Computed values

We ran DFT-PBEsol on the (023) surface of Nb4GaC2 (Cmcm) and found that its E_vac − EF is 3.82 eV.

When the (110) surface of CsCl-type RuGa is calculated with DFT-r2SCAN, the E_vac − EF is 4.73 eV.

When the (10-17) surface of La2C (R-3m) is calculated with DFT-PBEsol, the E_vac − EF is 2.45 eV.

We ran DFT-PBEsol on the (112) surface of B11 TiAu (P4/nmm) and found that its E_vac − EF is 4.21 eV.

When the (012) surface of ordered TiGe0.25Si0.75 (P21/m) is calculated with DFT-PBEsol, the E_vac − EF is 4.10 eV.

We ran DFT-r2SCAN on the (0001) surface of Nb5S8 (P312) and found that its E_vac − EF is 6.14 eV.

We ran DFT-r2SCAN on the (107) surface of Fe5Ni2 (I4/mmm) and found that its E_vac − EF is 4.84 eV.

When the (210) surface of V6FeAl (Pm-3) is calculated with DFT-r2SCAN, the E_vac − EF is 4.12 eV.

We ran DFT-r2SCAN on the (111) surface of Zr2TcSi2 (P4/mbm) and found that its E_vac − EF is 4.19 eV.

We ran DFT-r2SCAN on the (331) surface of V2CrRe (Fm-3m) and found that its E_vac − EF is 4.22 eV.

When the (211) surface of PrB12 (Fm-3m) is calculated with DFT-r2SCAN, the E_vac − EF is 4.73 eV.

When the (010) surface of Sc3Bi2Se (Fddd) is calculated with r2SCAN+rVV10, the E_vac − EF is 3.72 eV.